Simulation summary

Crystal & Space group & Case & Theory & Result \\
\hline
titanium niobium nitride (Ti4NbN5) & C2/m & -1% (010) biaxial strain & GFN1-xTB (tight binding) & energy relative to the unstrained cell 2.115 meV/atom; mean in-plane stress, positive in tension -4.490 GPa \\
molybdenum telluride (MoTe2) & - & ultrathin sheet, under an in-plane biaxial strain of +3% & BLYP & energy relative to the unstrained cell 19.04 meV/atom; mean in-plane stress, positive in tension 2.491 N/m \\
silver lead oxide (Ag2PbO2) & C2/c & -4.5% biaxial strain parallel to (001), zero out-of-plane strain & CHGNet 0.3.0 (machine-learned potential) & energy relative to the unstrained cell 20.13 meV/atom; mean in-plane stress, positive in tension -4.372 GPa \\
Sr2BaGe3O9 & P4/mmm & +3% (110) biaxial strain & rigid-ion Morse (force field) & energy relative to the unstrained cell 25.05 meV/atom; mean in-plane stress, positive in tension 11.10 GPa \\